We ran r²SCAN with HSE06's shift on amorphous Ge–Si–Te (35 at.% Ge, 35 at.% Si and 30 at.% Te) (remark: a learned potential made the glass; this method failed a lab check: Tauc gap, between like materials) and found that its calculated Tauc gap energy ET is 0.565 eV.

We ran r²SCAN with HSE06's shift on amorphous Si50La29Ti21 oxide (remark: a learned potential made the glass) and found that its calculated Tauc gap energy ET is 4.59 eV and its RI at 633 nm is 1.824.

When amorphous Si–Te–S (32 at.% Si, 53 at.% Te and 15 at.% S) is calculated with r²SCAN+rVV10 (remark: a learned potential made the glass), the density (d) is 3.880 g/cc, the Young's modulus of elasticity is 14.7 GPa, the CN_avg is 2.68, the mean nearest-neighbour bond distance is 2.460 Å and the formation energy E_f is -0.120 eV/atom.

When amorphous In50Zn28Sn22 oxide is calculated with r²SCAN with HSE06's shift (remark: a learned potential made the glass), the RI at 633 nm is 2.122.

When amorphous Si–As–Sb–Se (17 at.% Si, 39 at.% As, 11 at.% Sb and 33 at.% Se) is calculated with r²SCAN (remark: a learned potential made the glass), the static relative permittivity is 12.1.

When Fe–Co–Si–B glass (62 at.% Fe, 12 at.% Co, 10 at.% Si and 16 at.% B) is calculated with r²SCAN (remark: a learned potential made the glass), the density (d) is 7.179 g/cc, the CN_avg is 12.2, the mean nearest-neighbour bond distance is 2.478 Å and the formation energy E_f is -0.0347 eV/atom.

When amorphous Al54Ba25Si16B5 oxide is calculated with r²SCAN (remark: a learned potential made the glass), the static relative permittivity is 8.91.

When amorphous In60Sn40 oxide is calculated with r²SCAN (remark: a learned potential made the glass), the static relative permittivity is 16.1.

When amorphous PbLaTeOx (Pb:La:Te = 25:7:68) is calculated with r²SCAN+rVV10 (remark: a learned potential made the glass), the density (d) is 6.259 g/cc, the Young's modulus of elasticity is 35.8 GPa, the average cation coordination is 4.58, the mean nearest-neighbour bond distance is 2.199 Å and the formation energy E_f is -1.36 eV/atom.

We ran r²SCAN on amorphous SiMgLaOx (Si:Mg:La = 62:26:12) (remark: a learned potential made the glass) and found that its energy of formation is -3.018 eV/atom.

We ran a learned potential on amorphous Ga–Ge–Sb–Te (11 at.% Ga, 25 at.% Ge, 13 at.% Sb and 51 at.% Te) and found that its mass per unit volume is 5.500 g/cc, its number density is 31.04 atoms/nm³ and its ⟨CN⟩ is 3.132.

When amorphous gallium tin indium tungsten oxide (Sn/(Ga+Sn+In+W) = 0.1, In/(Ga+Sn+In+W) = 0.05, W/(Ga+Sn+In+W) = 0.05) is calculated with r²SCAN+rVV10 (remark: a learned potential made the glass), the density (d) is 5.643 g/cc, the Young's modulus of elasticity is 115 GPa, the average cation coordination is 4.87, the mean nearest-neighbour bond distance is 1.931 Å and the formation energy E_f is -1.98 eV/atom.